Calculated properties

1. HZO (Cmmm), Pd$_{\mathrm{Hf}}$: HSE06 (remark: a further charge may be stable) maximum stable charge state, q$_{max}$ 0.00 e, lowest stable charge state -4 e
2. Bi$_{3}$SbTe$_{6}$ (R$\bar{3}$m), F$_{\mathrm{i}}$, alloy with an ordered atomic arrangement: HSE06 (remark: a lower state may be missing; this method missed its lab check) maximum stable charge state, q$_{max}$ 1 e, lowest stable charge state -1 e
3. Ge (germanium), substitutional cerium: HSE06 (remark: a charge may not be stable; a further charge may be stable; this method missed its lab check) maximum stable charge state, q$_{max}$ 1 e
4. orthorhombic antimony triselenide, Ba$_{\mathrm{Sb}}$, substitutional on Wyckoff letter c (multiplicity 4), selenium coordination number 6, mean neighbour distance 2.95 Å: r²SCAN+rVV10 with HSE06 band edges (remark: this method missed its lab check) maximum stable charge state, q$_{max}$ 1 e, lowest stable charge state -1 e